Calculated properties

Calculations on Co$_{2}$TaTe$_{2}$ (cobalt tantalum telluride) (Pnma) with r2SCAN+rVV10 yield a magnetic moment per atom of 0.00 Bohr magnetons per atom.
With r²SCAN, we obtain for the La-Pd-Sn compound La$_{2}$Pd$_{2}$Sn (P4/mbm) a ΔE$_{f}$ of -0.95 eV atom⁻¹.
With r²SCAN, we obtain for the Ho-Pt compound HoPt$_{8}$ (I4/mmm) (remark: 4f moments left out) a magnetic moment per atom of 0.00 Bohr magnetons per atom.
Calculations on the Sc-Ru-In compound Sc$_{2}$Ru$_{2}$In (P4/mbm) with r²SCAN yield a crystallographic density D$_{x}$ of 7.48 g/cm³, a decomposition energy ΔE$_{d}$ (compound minus competing phases) of 128 meV per atom, an atomization energy per atom of 5.02 eV atom⁻¹ and a DOS at the Fermi level of 0.53 per eV per atom.
Calculations on interstitial H in VSiO3 (R-3) with r2SCAN+U yield an E$_{b}$ of one added H atom of -2.67 eV, a volume occupied by a single inserted H atom of 2.2 Å³ and a change in total magnetization of the cell upon insertion of one H atom of 1 Bohr magnetons.
Calculations on the (02$\bar{2}$1) face of Fe-Ga compound Fe$_{8}$Ga (R$\bar{3}$) with r²SCAN yield an electron work function of 3.97 eV.
Calculations on RbLiScHfO$_{3}$N (Pmma) with HSE yield a calculated band gap of 3.79 eV.
With r²SCAN, we obtain for the (001) face of CsSi$_{2}$BO$_{6}$ (I4$_{1}$/acd) an E$_{surf}$ of 0.73 J m-2.
Calculations on Pm$_{2}$Zr$_{2}$O$_{7}$ (promethium zirconium oxide) (Ama2) with r²SCAN yield a crystallographic density D$_{x}$ of 6.47 g/cm³ and a decomposition energy ΔE$_{d}$ (compound minus competing phases) of 23 meV per atom.
Calculations on TaSe$_{2}$ (tantalum selenide) (C2/m) with r2SCAN+D4 yield a B$_{0}$ of 39 GPa. When TaSe2 (phase not stated) is measured, the bulk modulus is 44 GPa.
Calculations on CeSc$_{2}$In$_{9}$(BO$_{3}$)$_{12}$ (P$\bar{3}$) with HSE yield a calculated band gap of 2.81 eV.
With r²SCAN, we obtain for Y2Ti3O9 (Pnma) a B$_{0}$ of 184 GPa.